Simulation summary

bare Cu(111), trihydrido(trimethylamine)aluminium adsorbed on a full inhibitor layer of butanethiol (bound by BuSH → C4H9S* + ½ H2; 6.1 per nm²), less one molecule per cell,, 1.48 nm² cell
functional: r2SCAN+rVV10
remark: it binds more strongly between the inhibitors
shortest distance from the molecule's Al to an inhibitor's H: 2.70 Å
height of the precursor's Al above the undisturbed layer's top heavy atom: 1.0 Å
net Bader charge of the adsorbed molecule: 0.02 e

bare W(110) surface, triethylaluminium adsorbed on a full inhibitor layer of butanethiol (bound by BuSH → C4H9S* + ½ H2; 6.1 per nm²), 1.48 nm² cell
functional: r2SCAN+rVV10
shortest distance from the molecule's Al to an inhibitor's H: 2.41 Å
height of the precursor's Al above the undisturbed layer's top heavy atom: 3.0 Å
net Bader charge of the adsorbed molecule: 0.00 e

bare Mo(110) surface, AlCl3 adsorbed on a full inhibitor layer of butanethiol (bound by BuSH → C4H9S* + ½ H2; 5.9 per nm²), 1.54 nm² cell
functional: r2SCAN+rVV10
shortest distance from the molecule's Al to an inhibitor's H: 2.12 Å
height of the precursor's Al above the undisturbed layer's top heavy atom: 2.3 Å
net Bader charge of the adsorbed molecule: 0.01 e